Compound & Space group & Case & measured & Functional & Remark & Result \\
\hline
ordered Zr$_{0.5}$Ti$_{0.5}$As & P3m1, #156 & P3m1 chemical order, 32% hetero-pairs & - & DFT-PBE & - & density of states within about 0.4 eV of the Fermi energy 0.431 states/eV per atom \\
TiNb$_4$VN$_6$ & Pmm2, #25 & under 4 GPa & - & LAK & - & density of states within about 0.4 eV of the Fermi energy 0.491 states/eV per atom \\
L12 MnZn$_3$ & Pm-3m, #221 & AFM stacking of FM (110) layers & MnZn3 (α): ordered moment = 2.5 μB (for Mn, neutron diffraction) & DFT-PBE & - & density of states within about 0.4 eV of the Fermi energy 0.447 states/eV per atom; largest atomic spin magnetic moment 3.061 Bohr magnetons; total energy relative to the ferromagnetically initialized calculation -31.20 meV per Mn atom \\
TaRuSi & Ima2, #46 & -1% equibiaxial strain in (001) & - & LAK & - & density of states within about 0.4 eV of the Fermi energy 0.623 states/eV per atom \\
Ge8Si7C & Cm & at 2 GPa & - & GFN1-xTB (tight binding) & - & density of states within about 0.4 eV of the Fermi energy 0.091 states/eV per atom \\
InB2As3 & P-6m2 & at 4 GPa & - & r2SCAN+D4 & - & density of states within about 0.4 eV of the Fermi energy 0.269 states/eV per atom \\
ordered W$_{0.125}$Mo$_{0.875}$N & P3m1, #156 & +1% equibiaxial strain in (0001) & - & DFT-r2SCAN & - & density of states within about 0.4 eV of the Fermi energy 0.353 states/eV per atom; energy difference ΔE with respect to the unstrained lattice 3.764 meV per atom; average in-plane stress (σ$_{xx}$ + σ$_{yy}$)/2 (tensile > 0) 5.898 GPa \\
NiCo$_3$Si$_8$ & Cmmm, #65 & - & - & DFT-PBE & - & density of states within about 0.4 eV of the Fermi energy 0.262 states/eV per atom \\
NbW$_2$MoTe$_8$ & Pmm2, #25 & - & - & rev-vdW-DF2 & doubtful & density of states within about 0.4 eV of the Fermi energy 0.309 states/eV per atom \\
CrNbN2 & P-6m2 & no spin & - & DFT-PBE & - & density of states within about 0.4 eV of the Fermi energy 0.641 states/eV per atom \\
MnSe2 & Fd-3m & on the lattice of MnS2 & unstrained MnSe2 (cubic, Pa-3): ordered moment = 5 μB (for Mn, 4.2 K) & DFT-r2SCAN & - & density of states within about 0.4 eV of the Fermi energy 0.286 states/eV per atom; spin polarisation in the vicinity of the Fermi level 46.62 %; largest atomic spin magnetic moment 3.096 Bohr magnetons \\
MoSi2C3 & P3m1 & - & - & SCAN & doubtful: the average over energy may be far from the value at the Fermi level itself, and can even change the other way & density of states within about 0.4 eV of the Fermi energy 0.338 states/eV per atom \\